DFT results

HSE06 (partly with r2SCAN force constants) + T-matrix and Boltzmann transport gives I on Ge's site in diamond-cubic Ge (Fd-3m) (charge +1, no free-carrier scattering, 1e20 defects/cm³) (remark: the same calculation in r2SCAN missed its lab check on dopants that give free carriers; rough, as its electronic state depends on the k-points; the force constants are rough) a lattice thermal conductivity at 300 K (free paths limited by boundaries to 20 nm) of 6.12 W/(m K), a lattice thermal conductivity at 300 K (free paths limited by boundaries to 100 nm) of 10.3 W/(m K) and a lattice thermal conductivity at 300 K (free paths limited by boundaries to 1000 nm) of 15.2 W/(m K).